[r2SCAN meta-GGA] δ-MoN (P63mc, No. 186): spectral width of the hyperbolic region = 0.00 eV, CIELAB chroma = 4, CIELAB L* = 77.9, a* (+ red, − green) = 2, CIELAB yellow-blue coordinate b* = 3, smallest principal plasma frequency ħω_p = 3.33 eV